Computed values

With LAK on r²SCAN geometries, we obtain for an O atom (bonded to 4 In; 3.04 Å from the defect) at an O vacancy (charge 0; the missing O was bonded to 4 In; nearest metals In at 1.5 Å, In at 2.2 Å, In at 2.2 Å, In at 2.5 Å and In at 3.7 Å) in amorphous InGaO_x (In/Ga = 3/1) (remark: such values missed their lab check; a learned potential made the glass) a C_Q(¹⁷O) of -1.90 MHz. Calculations on the point defect Cu_Si in beta-silicon carbide (3C polytype, charge 0, spin 3/2, about Td symmetry, nucleus: Cu with 4 C at 2.01 Å, part of the defect and with the most spin) with HSE06 yield a Voronoi atomic spin population ρ of 0.669 electrons, a s-projected spin magnetization within the atom's PAW sphere of -0.013 electrons, a spin-up minus spin-down p occupation in the atom's PAW sphere of 0.102 electrons and an atomic d spin population ρd (PAW sphere) of 0.462 electrons. With r²SCAN, we obtain for vacancy-assisted gallium migration in zirconium nitride (Fm-3m) (on N's site, paired with a vacancy of N) a q_Bader(Ga) at the transition state of -1.10 e, a magnetic moment of Ga at the transition state of 0 μB, a saddle-point relaxation volume of 20.5 Å³, a shortest Ga–N separation in the transition-state geometry of 1.99 Å and a shortest Ga–Zr separation in the transition-state geometry of 2.46 Å. With LAK with a full core hole on r²SCAN geometries, we obtain for an O atom (neighbours Ga at 1.89 Å (which has 4 O), Ga at 1.92 Å (4 O), Ga at 1.94 Å (4 O)) in amorphous InGaO_x (In/Ga = 1/5) (defect-free, quenched sample 4, 1 eV broadening, energy scale calibrated to ZnO's measured peak) (remark: not checked against measurements; a learned potential made the glass) an O K-edge XAS peak cross-section (1st of 3 peaks) of 1.36 Mb, a maximum cross-section σ_max of O K-edge absorption peak 2 of 3 of 0.81 Mb and a maximum cross-section of the 3rd of 3 peaks in the O K-edge absorption spectrum of 0.43 Mb. With HISS, we obtain for the (Si_Hf + W_Hf) complex in monoclinic hafnia (P21/c) (net spin 2 μB at charge -2 and 1 μB at charge -3, in a metastable form at charge -2) (remark: the pair isn't bound at some charges; such barriers missed their lab check, and real ones can be far lower) a classical thermal barrier for electron capture from the 1D configuration-coordinate model, starting charge state -2 of 0.05 eV and a Marcus activation energy for electron capture by the defect in charge state -2 of 0.05 eV. Calculations on one Br atom on free-standing graphene with a divacancy rebuilt as three pentagons and three heptagons with r²SCAN+rVV10 (remark: barely checked against measurements) yield an E(host) + E(free atom) − E(host + atom) at the lowest-energy site of 1.31 eV, an adsorption energy referenced to ½ Br2, at the deepest site of -0.15 eV and a ΔE_trap at the deepest site (relative to a pristine-sheet adatom, negative if trapped) of -0.57 eV. With ωB97M-V/C-PCM//B3LYP-D4, we obtain for the aqueous cleavage of the Si-O bond of Si(OH)2-O in the ring Si(OH)2O(SiH2O)4 (a cluster model of SiO2) by HF with HCl (3 further explicit waters, etchant at 1 mol/L, its parts already together, associative path) (remark: this method missed its lab check) an activation free energy at 25 °C (largest rise from the reactants or any earlier minimum) of 65.7 kJ/mol and a log10 of the per-bond transition state theory rate in s⁻¹ at 25 °C with 1 M preformed etchant complex of 1.3. Calculations on a gallium vacancy near the interface of SiO2 with the two polar faces of GaN (5.9 Å into the GaN from interface 1, the Ga face, (0001), of GaN against SiO2, at a site bonded to 4 N) with TASK (remark: one site in one model; a metastable level in HSE06; a broken-symmetry spin state; the same calculation in HSE06 missed its lab check) yield a defect transition level (+1/0) above EV of GaN of 0.09 eV. With HSE06 on r²SCAN+rVV10 geometries, we obtain for ZrO2 in the tetragonal P42/nmc structure with Tb replacing 18.8% of the cations, charge-balanced by vacancies on 4.69% of the O sites (stress-free, one quasi-random Zr26Tb6O61 cell) (remark: not checked against measurements; the polar phase is strongly distorted; a more distorted form of the stress-free polar phase is lower; nearer to cubic than to tetragonal; 4f levels left out) an E_HOMO − E_HOMO(polar Pca2_1 phase), anion-aligned of 0.03 eV and a conduction band minimum relative to that of the polar Pca21 phase (aligned at the anions) of 0.42 eV. With HSE06, we obtain for H interstitial in amorphous In-Ge-O (In:Ge = 5:1) (155-atom sample no. 2, Fermi level at the conduction band minimum, against ½H2) (remark: a learned potential made the glass; not checked against measurements; includes a lasting rearrangement of the glass) a minimum formation energy across sites in the -1 charge state (O–H configuration with two electrons trapped nearby) of 0.05 eV. Calculations on the reaction Al(C2H5)3* → Al(C2H5)2* + C2H5* on Al-terminated Al3Ta(110) precovered with 7.2 Cl per nm² (1.4 nm² cell) with harmonic transition-state theory on rev-vdW-DF2 (remark: this method missed its lab check on clean surfaces' barriers; the surface itself rearranges; the layer rearranges into a lower form than its reference; the barrier may be far too high, as the path may not begin at the reactant's lowest pose; counts from the reactant's rearranged layer; the top may be too high, as its layer is in a higher form than the reactant's; may include a further rebuilding of the surface; may be too fast, as any rise to the separated fragments isn't counted) yield a base-10 logarithm of the forward reaction rate constant in s⁻¹ at 200 °C of 4.1, a base-10 logarithm of the forward reaction rate constant in s⁻¹ at 300 °C of 5.3 and a base-10 logarithm of the forward reaction rate constant in s⁻¹ at 400 °C of 6.2. With r²SCAN, we obtain for Ta at the Σ13 (431)[-111] symmetric tilt grain boundary in fcc Cu (substituting on the most compressed Cu site, one solute atom per 0.98 nm²) (remark: this method missed its lab check) a segregation energy relative to a substitutional site in bulk Cu (negative = favorable segregation) of -0.06 eV. Calculations on a Zn atom (bonded to 4 O; 2.35 Å from the defect) at interstitial H (charge -1; as a hydroxyl; nearest metals Zn at 2.3 Å, Zn at 2.5 Å, Zn at 2.8 Å, Zn at 3.0 Å and Zn at 3.4 Å) in amorphous GaZnO_x (Ga/Zn = 1/5) with LAK on r²SCAN geometries (remark: such values missed their lab check; a learned potential made the glass; metals trap two of the electrons, and in HSE06 such forms are almost never as stable as charge +1; includes a lasting rearrangement of the glass) yield a nuclear quadrupole coupling constant C_Q of ⁶⁷Zn of 32.3 MHz. With HSE06, we obtain for the point defect Rh_Sn in rutile tin dioxide (P42/mnm) (in its lowest form at each charge) (remark: not checked against measurements) a relaxation volume of the defect with charge +1, electron chemical potential at the VBM of -6.0 Å³ and a V_rel (q = +1, EF = CBM) of 2.9 Å³. Calculations on diamond (space group Fd-3m) doped with 3.12 at.% substitutional indium on carbon sites (5.5×10²¹ atoms/cm³) (periodic array of neutral dopants, at the undoped r2SCAN lattice, no spin-orbit coupling) with LAK on r²SCAN geometries (remark: not checked against measurements; its carriers are neither clearly free nor bound; the valence band edge is ill-defined) yield a calculated centroid of the In p-derived gap state above the VBM of 0.56 eV, a calculated onset of the In p impurity band in the band gap, measured from the valence band top of 0.17 eV, a calculated E_top(In p gap level) − E_VBM of 0.96 eV, an occupation of the In p level between the VBM and CBM of 100 % and an In character of the In p-like in-gap state of 28 %. With B3LYP-D4/C-PCM, we obtain for the first intermediate in the aqueous cleavage of the Si-O bond of Si(CH3)2(OH)-OSiH3 (a cluster model of a low-k organosilicate) by H2PO4⁻ (3 further explicit waters, etchant at 1 mol/L, associative path; at this point: adduct) a Si–O distance to the leaving group of 1.796 Å. Calculations on the band of the antisymmetric Zn-O stretch of O bonded to four Zn (8 modes per cell) on fluorinated wurtzite ZnO(10-10), with 11.9 F per nm² (1.3 nm² cell) with rev-vdW-DF2 yield an average bond length for the stretching mode of 1.978 Å. With DD-PBE0, we obtain for H interstitial in amorphous In-Si-O (In:Si = 5:1) (155-atom sample no. 5, Fermi level at the conduction band minimum, against ½H2) (remark: a learned potential made the glass; the activation energy is too high, to judge by measurements on In-Ga-Zn oxides) a formation plus migration energy for long-range diffusion, from the lowest-energy site, charge state +1 of 0.48 eV. Calculations on vacancy-assisted iron migration in vanadium nitride (P-6m2) (on V's site, paired with a vacancy of V) with optB86b-vdW on r²SCAN geometries yield a magnetic moment of Fe in the lowest-energy state of 2.04 μB. With TASK, we obtain for an interstitial H atom close to the interface of HfO2/SiO2 with Si0.75Ge0.25(001) pseudomorphically strained to Si (0.6 Å into the Si0.75Ge0.25 from interface 1, the upper (001) face of Si0.75Ge0.25 against SiO2, bonded to 2 Si at charge +1, bonded to 1 Si at charge -1) (remark: one site in one model; a metastable level in HSE06; its rebonding leaves an atom further out short of a bond; the same calculation in HSE06 missed its lab check) a defect transition level (0/-1) above EV of Si0.75Ge0.25 of 0.11 eV. With harmonic transition-state theory on optB88-vdW//rev-vdW-DF2, we obtain for the reaction MoCp(CO)(NO)* → MoCp(NO)* + CO* on Mo(111) (remark: the same calculation in rev-vdW-DF2 missed its lab check on barriers; further bonds break past the saddle) a log10 of the site-normalized backward rate constant in s⁻¹ at unit coverages, 300 °C of 12.1. Calculations on polar orthorhombic (Pca2_1) Hf0.5Zr0.5O2, Gd on 12.5% of cation sites, Si on 6.25% of cation sites, compensating O vacancies on 3.12% of O sites (stress-free, one quasi-random Hf13Zr13Gd4Si2O62 cell) with r²SCAN (remark: a more distorted form of the stress-free polar phase is lower) yield a mean static k value at fixed strain of 26.3, an ε11^S (static, a = long axis) of 21.4, a static dielectric constant along b at fixed strain of 26.8 and an ε33^S (static, polar axis c) of 30.6. With RPBE on rescaled PBEsol geometries, we obtain for a substrate-free layer, 1.13 nm thick, parallel to the (111) plane of platinum (Fm-3m) (5 atomic layers, with 7.5 N atoms/nm² adsorbed in an ordered layer on the top face) (remark: this method missed its lab check on elements' work functions) an average work function of the top and bottom surfaces of 5.81 eV. With rev-vdW-DF2 on r²SCAN+rVV10 geometries, we obtain for one N2 molecule in amorphous Zr2Al2O7 (at one cell's lowest site, centred 1.81 Å from the nearest atom of the undisturbed glass, closest contact N to O 2.40 Å) (remark: not checked against measurements; a learned potential made the glass; bonds of the glass change; for the intact gas, which may also react with the glass) a solution energy E_sol (gas-phase reference, negative = bound) of 1.07 eV. With harmonic transition-state theory on optB88-vdW//rev-vdW-DF2, we obtain for the reaction Ru(C6H6)(tmm)* → Ru(tmm)* + C6H6* on Ru(0001) precovered with 7.5 NH per nm² (1.59 nm² cell, tmm: trimethylenemethane) (remark: the same calculation in rev-vdW-DF2 missed its lab check on clean surfaces' barriers; the layer has a lower arrangement that the search missed; the path may rise further; any barrier to entering the layer is left out; only an estimate, as no saddle converged; may be too fast, as any rise to the separated fragments isn't counted) a log10(reaction probability per collision from the gas) at 300 °C, site blocking by the layer ignored of -5.6. Calculations on an ordered monolayer of the thiol C7H8S (R-SH → RS* + ½ H2, R = benzyl) on bare Rh(111) substrate (4.6 molecules per nm², 2 per cell) with rev-vdW-DF2 yield an average number of bonds between adsorbate and surface, Nb of 3 per molecule and a mean molecule–substrate sulfur–rhodium bond distance of 2.50 Å. With r²SCAN on HSE06 geometries, we obtain for the (Ga_Hf + Ta_Hf) complex in ordered Hf0.5Zr0.5O2 (Pc) (polar orthorhombic phase, Hf and Zr in alternate (001) planes, charge +1, spin 1/2, about C1 symmetry, nucleus: Ga with 6 O at 1.97 to 2.05 Å, part of the defect, 2.02 Å from the atom with the most spin) (remark: a lower, rearranged state exists) a ⁶⁹Ga quadrupole coupling constant of 12.1 MHz and a Voronoi atomic spin population ρ of -0.009 electrons. With DD-PBE0 on HSE06 geometries, we obtain for the (Ga_Al + N_O) complex in alpha-aluminum oxide (charge +2, spin 1/2, about C1 symmetry, nucleus: Al with 6 O at 1.84 to 2.04 Å, 2.88 Å from the atom with the most spin) a ²⁷Al nuclear quadrupole coupling constant (NQCC) of 6.37 MHz and a Voronoi atomic spin population ρ of 0.008 electrons. With HSE06-D3(BJ)//r²SCAN+rVV10, we obtain for the reaction O-GaEt2* + OH → O-GaEt(OH)* + Et (ligand's substitution by a radical; following O-H* + GaEt3 → O-GaEt2* + C2H6; the grafted Ga is bonded to one O and one OH of the surface) on α-cristobalite SiO2(101) with 4.9 single silanols per nm² (1.63 nm² cell) (remark: not checked against measurements) a reaction energy ΔE, separated reactants → separated products of -1.64 eV, an energy change from the separated reactants to the separated products, at the energetically preferred site found of -1.82 eV, an energy change from separated reactants to products still adsorbed on the surface of -1.95 eV and a desorption energy of the gas-phase product of 0.31 eV. With r²SCAN+rVV10, we obtain for the etch step CF4(g) → CF2 (on 1 N) + 2 F (each on 1 Al), with the surface's Al-N formed, and Al-N parted (CF4 breaking its C-F bond) on bare AlN(10-10) slab (0.93 nm² cell) (remark: not checked against measurements; a lower path may exist; crowded by its periodic images) an Ea (from the adsorbed state) of 1.05 eV, a saddle-point energy relative to the separated-reactant asymptote of 0.67 eV, an energy barrier for the reverse reaction of 6.21 eV and an overall energy barrier (largest rise from any state to a later one) of 1.05 eV. Calculations on the band of the symmetric B-Cl stretch of Cl bonded to B (mixed with the Si-B stretch of B bonded to two Cl and Si; motion of the slab's own bonds; the lower in wavenumber of 2 such; one mode per cell) at the reacting site after the step Si-H* + BCl3 → Si-BCl2* + HCl on H-terminated Si(100)-(2×1) (one H per dimer atom) (1.2 nm² cell) with r²SCAN+rVV10 (remark: the product may have lower forms; less sure, as it couples to atoms that were held) yield a harmonic wavenumber of 443 cm-1. Calculations on Si–N bond cleavage by HF at SiF2-NH in the SiF2NH(SiH2NH) ring (silicon nitride cluster model) in aqueous solution (3 further explicit waters, etchant at 1 mol/L, associative path) with DLPNO-CCSD(T)/CBS//B3LYP-D4 plus ωB97M-V/SMD solvation (remark: this method missed its lab check; in ωB97M-V/SMD it lies below a neighboring minimum, so is no barrier from that side) yield a ΔG(TS2, 2 H transfers) vs. separated reactants at 25 °C of 24.3 kJ/mol and a relative Gibbs energy of TS3 (Si-N scission, 25 °C, separated reactants = 0) of -75.9 kJ/mol.